## AgHg2AlSe4 (I-42m), In substituting for Hg, 1 in 8
DFT (LDA) results
calculated gap between the highest occupied and lowest unoccupied levels: 0.000 eV

## InNbO4 (P2/c), Mo substituting for Nb, 1 in 4
r2SCAN0 results
calculated gap between the highest occupied and lowest unoccupied levels: 2.886 eV
total spin magnetic moment of the cell: 1 μ_B
largest local spin magnetic moment μ_spin: 0.840 μ_B